Calculated properties

Formula & System & Functional & Remark & Result \\
\hline
amorphous SiO2 with 4.1 OH per nm² & reaction MoF6 → MoF5* + F* at a full inhibitor layer of butylphosphonic acid (bound by BuPO3H2 + OH* → PC4H10O3* + H2O; 3.4 per nm²), 1.45 nm² cell, gas at 10 Pa & transition-state theory on r²SCAN+rVV10 & not checked against measurements; an unconfirmed saddle; one patch of a glass that a learned potential made; the slab has a lower form; with estimated vibrations & log10 of the prefactor of the reaction from the adsorbed state in s⁻¹ (400 °C) 13.2; log10 of the rate constant of the reaction from the adsorbed state in s⁻¹ (400 °C) -0.1 \\
Si(110) surface with all other surface sites capped by H & reaction PH2C(CH3)3(g) → PHC(CH3)3* + H* (dissociative adsorption) at two bonded surface atoms (bare Si and bare Si), periodic surface cell, 1.25 nm² & r²SCAN+rVV10 & - & P-Si distance at the transition state (a bond that the reaction forms) 2.29 Å; H-Si distance at the transition state (a bond that the reaction forms) 1.94 Å; P-H distance at the transition state (a bond that the reaction breaks) 1.62 Å; lower bound on the transition state's imaginary frequency 807 cm-1 \\
α-AlF3(01-12) at its fivefold site & reaction Al(NH2)* + F* + NH3(g) → Al(NH2)2* + HF(g) at a top Al atom (originally bonded to 5 F), 1.92 nm² cell & r²SCAN+rVV10 & not checked against measurements & reaction energy of the ligand's uptake 0.99 eV \\
wurtzite Al0.75Sc0.25N with Ga on 33.3% of the cation sites & stress-free, one quasi-random Al20Ga16Sc12N48 cell & r²SCAN+rVV10 & - & volume per cation site 23.14 Å³; c/a ratio 1.574; mean internal parameter u 0.3865 \\